Simulation summary

## rutile SnO2, point defect Br_O, in the growth that favours it most
r2SCAN with HSE06 band edges results
remark: further charges may be stable
E_form (E_F at midgap): 2.78 eV

## K2LiInAs2 (Cmce), point defect As_i, in the growth that favours it most
r2SCAN+rVV10 with HSE06 band edges results
E_form (E_F at midgap): 1.96 eV

## alpha-GeSe, point defect Al_Ge, in the growth that favours it most
r2SCAN+rVV10 with HSE06 band edges results
E_form (E_F at midgap): 1.56 eV

## Cu2O (Pn-3m), Zn on Cu's site, in the growth that favours it most
r2SCAN with HSE06 band edges results
remark: further charges may be stable
E_form (E_F at midgap): 1.73 eV